Simulation summary

Task: estimate the r²SCAN result for Lu₄Na₂Si₈PN₁₇ (No. 8).
Answer: volume 11.8 Å³/atom

Q: What does PBEsol give for CaIn2O4 (Fd-3m)?
A: The formation energy is -2.06 eV/atom.

Task: estimate the r²SCAN result for BeWO4 (P3121).
Answer: net magnetic moment 0.00 μB/atom

Task: estimate the HSE06 result for CuAgSiSe₃ (No. 9).
Answer: computed band gap 1.35 eV

Q: What does r²SCANh give for HoCuO2 (P21/c)?
A: The formation energy is -2.61 eV/atom.

Task: estimate the r²SCAN result for NiPt2O6 (Pnnm) (no spin).
Answer: density 10.01 g/cm³, cohesive energy 4.36 eV/atom and states at Fermi level 0.234 per eV per atom

Q: What does r²SCAN give for PtMg₅Ca₁₈O₂₄(100) (No. 2)?
A: The surface energy is 1.20 J/m2.

Task: estimate the r²SCAN+rVV10 result for As₂TeSe₂(201) (No. 12).
Answer: surface energy 0.21 J/m2

Task: estimate the r²SCAN result for Ga₂CdAg₃Te₆ (No. 6).
Answer: volume 31.6 Å³/atom

Q: What does r²SCAN give for CoFe₃Sc₂(010) (No. 63)?
A: The work function is 3.36 eV.

Q: What does r²SCAN give for MnGe₂O₆(100) (No. 60)?
A: The surface energy is 1.62 J/m2.

Task: estimate the r²SCAN+rVV10 result for KTaW2Te3 (P21/m).
Answer: shear modulus 20 GPa and Young's modulus 50 GPa

Q: What does r²SCAN give for PbBa₂O₄(101) (No. 64)?
A: The surface energy is 0.79 J/m2.

Q: What does r²SCAN+U+rVV10 give for Re₂W₅O₂₂ (No. 36)?
A: The formation energy is -2.00 eV/atom.

Q: What does r²SCAN give for Ta₃AgSr₄O₁₂(010) (No. 14)?
A: The surface energy is 0.62 J/m2.

Task: estimate the r²SCAN result for Zn₂BeSi₃As₆(320) (No. 33).
Answer: surface energy 0.72 J/m2